Calculated properties

At the PBE level, the (110) surface of L10-ordered MnGa (15.3 Å film) shows a magnetic moment of 1.3 μB/atom.
According to MACE-MPA-0 (machine-learned potential), InAlBN₃ [Cm, monoclinic] has a formation energy of -0.6 eV/atom.